Calculated properties

| crystal | space group | system | experiment | theory | remark | result |
|---|---|---|---|---|---|---|
| V2O5 | Pnma | N substituting for O (site 2 of 4), 1 in 20 | - | PBE+U | - | M_tot per cell 1 μB; largest local spin magnetic moment μ_spin 0.322 μB |
| Hf4N3(100) surface | I4/mmm | 6.7 Å film | - | GGA-PBEsol | - | N(E) within ~0.2 eV of EF 0.531 states/eV per atom |
| TiSn2S5Se | P3m1 | point defect P_S (site 2 of 5), 1 in 20 | - | PBE+D3(BJ) | doubtful: the moment doesn't fit the electron count, so bands are partly filled on this k-mesh | calculated E_gap (HOMO-LUMO) 0.000 eV |
| trigonal LiNbO3(11-20) surface | - | 5.1 Å film | LiNbO3 (R3c): electron affinity = 1.5 eV | HSE06@PBE | - | electron affinity χ 2.01 eV |
| RuCuAl4(11-20) surface | R-3m | 4.1 Å film | - | GGA-PBE | doubtful: it includes the strain energy of another functional's geometry | surface energy σ 1.38 J/m² |
| MoSeTe | P6_3mc | point defect Bi_Te, 1 in 8 | - | rev-vdW-DF2 | - | a-axis lattice constant 3.419 Å; cell parameter along the c axis 13.43 Å; average bond length at the dopant site (3 nearest neighbors) 2.891 Å; change in cell volume per atom -0.302 % |
| CoNi3Si2 | Pmc21 | Ge substituting for Si (next to 4 Co and 6 Ni), 1 in 8 | - | r²SCAN | - | a-axis lattice constant 3.658 Å; b 7.022 Å; cell parameter along the c axis 4.999 Å; average bond length at the dopant site (10 nearest neighbors) 2.432 Å; change in cell volume per atom 1.096 % |
| Pb2SSe | P4mm | - | - | GGA-PBE | - | average volume per atom 28.8 A^3/atom |
| TiNbH4 | R-3m | neutral point defect V_H (4-fold site), 24-atom cell | - | WC | - | N(E) within ~0.4 eV of EF 0.421 states/eV per atom |
| SnSi3(010) surface | Fmm2 | 9.6 Å film, hydrogen-capped | - | rSCAN | doubtful: it includes the strain energy of another functional's geometry | excess energy per unit surface area vs. the bulk and free H2 molecules 0.270 J/m² |
| D019 WIr3 | - | point defect Ta_W, 1 in 6 | - | r²SCAN | - | a-axis lattice constant 5.525 Å; cell parameter along the c axis 4.413 Å; average bond length at the dopant site (12 nearest neighbors) 2.758 Å; change in cell volume per atom 0.402 % |
| monoclinic Cu2GeS3 | - | - | formation enthalpy = -213.7 kJ/mol, or -0.3691 eV/atom (298 K, EMF) | PW91 | doubtful: it includes the strain energy of another functional's geometry | ΔEf -0.29 eV per atom |